Computed values

* gaseous Al(NEt2)2, name: bis(diethylamido)aluminium: ωB97M-V//ωB97X-D3(BJ) cation relaxation energy (E_relaxed − E_neutral geometry) -1.34 eV, E(anion, optimized) − E(anion, neutral geometry) -0.52 eV
* gaseous PbBr, name: lead monobromide: ωB97M-V//ωB97X-D3(BJ) cation relaxation energy (E_relaxed − E_neutral geometry) -0.08 eV, E(anion, optimized) − E(anion, neutral geometry) -0.14 eV